We ran transition-state theory on r2SCAN+rVV10 on the reaction Hf(NMe2)4 → HfC8H24N4(H)* (in which the surface's O-H bond parts, with what it took from the surface in brackets; Hf(NMe2)4 = tetrakis(dimethylamido)hafnium) at a full inhibitor layer of benzoic acid (bound by PhCOOH + OH* → C7H5O2* + H2O; 5.0 per nm²) on amorphous HfO2 surface with an OH density of 6.7 nm⁻² (surface cell area 1.19 nm², p = 10 Pa) (remark: not checked against measurements; a surface atom is drawn up, over an unknown barrier; from a constrained structure, not a true saddle; one patch of a glass that a learned potential made; the final products' energy is unknown; with estimated vibrations) and found that its log10(r_net / s⁻¹) per site at 150 °C, competing reactions neglected is -44.7, its log10(r_net / s⁻¹) per site at 250 °C, competing reactions neglected is -37.2 and its log10(r_net / s⁻¹) per site at 350 °C, competing reactions neglected is -32.0.